First-principles data

At the DFT-r2SCAN level, 4H-Ag (space group P63/mmc) (r2SCAN structure) shows a ρ₀λ product along a (constant mean free path approximation) of 8.49 ×10⁻¹⁶ Ω m², a ρ₀λ product along c (constant mean free path approximation) of 8.83 ×10⁻¹⁶ Ω m² and a ρλ (constant λ, from direction-averaged σ) of 8.60 ×10⁻¹⁶ Ω m². At the DFT-r2SCAN level, thiospinel NiCo2S4 (DFT-r2SCAN optimised crystal structure) shows a ρ₀λ product (constant mean free path approximation) of 22.2 ×10⁻¹⁶ Ω m². According to DFT-r2SCAN, hcp Os (remark: not checked against measurements) has a ρ₀λ product along a (constant mean free path approximation) of 6.52 ×10⁻¹⁶ Ω m², a ρ₀λ product along c (constant mean free path approximation) of 4.36 ×10⁻¹⁶ Ω m² and a direction-averaged ρ₀λ product (constant mean free path approximation) of 5.60 ×10⁻¹⁶ Ω m². At the DFT-HSE06 level, PdSb2 (space group Pa-3) (r2SCAN structure) shows a ρ₀λ product (constant mean free path approximation) of 31.4 ×10⁻¹⁶ Ω m².